DFT results

formula	case	functional	remark	¹³⁹La isotropic hyperfine coupling constant [MHz]	anisotropic ¹³⁹La hyperfine coupling constant b (A∥ = a + 2b) [MHz]
hexagonal La2O3	V(La) center, charge -2, spin 1/2, about Cs symmetry, nucleus: La with 7 O at 2.31 to 2.79 Å, 2.73 Å from the atom with the most spin, mean of 2 alike	HSE06	this charge is never the stable one; the state is in doubt; the isotropic part lacks core polarization	-6.98	5.99